Computed values

ωB97M-V/C-PCM//B3LYP-D4 gives the wet-etch step in which H2SO4 in water breaks the Ga-N bond of the GaN cluster model Ga(OH)2(H2O)-NHGa(OH)2(H2O) (pathway with the new ligand coordinating to the metal first, 3 additional explicit waters, preformed etchant complex at 1 mol/L) (remark: this method missed its lab check; the change with temperature is unreliable; the metal has fewer neighbors than in many solids, so may react far more easily than its film; the metal may hold too few waters; ωB97M-V's barriers on metals are below measured ones; forms with a further bridge, which can be much lower, were left out) a log10 of the Eyring rate constant per bond (s⁻¹) at 80 °C and 1 M preassociated etchant of 4.6 and a log10 of the Eyring rate constant per bond (s⁻¹) at 160 °C and 1 M preassociated etchant of 6.3.